| Formula | Space group | Case | Theory | Work function [eV] |
|---|---|---|---|---|
| Ti6Ga2C | Fm-3m | (111) surface, 14.0 Å film | PBEsol | 4.3 |